The 102 O atoms in a-Ga-Zn-O (cation ratio Ga:Zn = 5:1) (undefected host, quenched structure no. 3) was studied in r2SCAN (remark: such values missed their lab check; a learned potential made the glass), where its mean absolute ¹⁷O NQCC (C_Q) over all O nuclei equals 4.89 MHz, its mean absolute ¹⁷O C_Q of the 3 OM2 sites (M = metal) equals 5.09 MHz, its mean absolute ¹⁷O C_Q of the 84 OM3 sites (M = metal) equals 5.20 MHz and its mean absolute ¹⁷O C_Q of the 15 OM4 sites (M = metal) equals 3.10 MHz.

The 90 O atoms in amorphous Ga-Zn oxide (Ga:Zn = 1:1) (defect-free, quenched sample 7) was studied in HSE06 on r²SCAN geometries (remark: such values missed their lab check; a learned potential made the glass), where its mean absolute ¹⁷O NQCC (C_Q) over all O nuclei equals 4.22 MHz, its mean absolute ¹⁷O C_Q of the 60 OM3 sites (M = metal) equals 4.94 MHz and its mean absolute ¹⁷O C_Q of the 30 OM4 sites (M = metal) equals 2.78 MHz.

Within r2SCAN, the 96 O atoms in amorphous multicomponent oxide with In, Ga and Zn cations in a mole ratio of 5:1:3 (undefected host, quenched structure no. 5) (remark: such values missed their lab check; a learned potential made the glass) is found to have a mean absolute ¹⁷O NQCC (C_Q) over all O nuclei of 2.99 MHz, a mean absolute ¹⁷O C_Q of the 29 OM3 sites (M = metal) of 4.41 MHz and a mean absolute ¹⁷O C_Q of the 66 OM4 sites (M = metal) of 2.38 MHz.

Within r2SCAN, the 81 O atoms in amorphous In-Zn oxide (In:Zn = 1:3) (defect-free, quenched sample 5) (remark: such values missed their lab check; a learned potential made the glass) is found to have a mean absolute ¹⁷O NQCC (C_Q) over all O nuclei of 2.38 MHz, a mean absolute ¹⁷O C_Q of the 9 OM3 sites (M = metal) of 3.91 MHz, a mean absolute ¹⁷O C_Q of the 68 OM4 sites (M = metal) of 2.18 MHz and a mean absolute ¹⁷O C_Q of the 4 OM5 sites (M = metal) of 2.17 MHz.

Within r2SCAN, the 108 O atoms in a-In-Ga-O (cation ratio In:Ga = 3:1) (undefected host, quenched structure no. 5) (remark: such values missed their lab check; a learned potential made the glass) is found to have a mean absolute ¹⁷O NQCC (C_Q) over all O nuclei of 3.13 MHz, a mean absolute ¹⁷O C_Q of the 41 OM3 sites (M = metal) of 4.52 MHz and a mean absolute ¹⁷O C_Q of the 66 OM4 sites (M = metal) of 2.29 MHz.

Within HSE06 on r²SCAN geometries, the 99 O atoms in amorphous multicomponent oxide with In, Ga and Zn cations in a mole ratio of 1:2:1 (undefected host, quenched structure no. 8) (remark: such values missed their lab check; a learned potential made the glass) is found to have a mean absolute ¹⁷O NQCC (C_Q) over all O nuclei of 4.10 MHz, a mean absolute ¹⁷O C_Q of the 55 OM3 sites (M = metal) of 5.27 MHz and a mean absolute ¹⁷O C_Q of the 43 OM4 sites (M = metal) of 2.58 MHz.

The 90 O atoms in amorphous multicomponent oxide with In, Ga and Zn cations in a mole ratio of 2:1:3 (undefected host, quenched structure no. 6) was studied in HSE06 on r²SCAN geometries (remark: such values missed their lab check; a learned potential made the glass), where its mean absolute ¹⁷O NQCC (C_Q) over all O nuclei equals 3.20 MHz, its mean absolute ¹⁷O C_Q of the 22 OM3 sites (M = metal) equals 4.85 MHz, its mean absolute ¹⁷O C_Q of the 65 OM4 sites (M = metal) equals 2.70 MHz and its mean absolute ¹⁷O C_Q of the 3 OM5 sites (M = metal) equals 1.94 MHz.

The 91 O atoms in amorphous In-Ga-Zn oxide (In:Ga:Zn = 2:1:2) (defect-free, quenched sample 7) was studied in r2SCAN (remark: such values missed their lab check; a learned potential made the glass), where its mean absolute ¹⁷O NQCC (C_Q) over all O nuclei equals 3.23 MHz, its mean absolute ¹⁷O C_Q of the 31 OM3 sites (M = metal) equals 4.49 MHz and its mean absolute ¹⁷O C_Q of the 60 OM4 sites (M = metal) equals 2.58 MHz.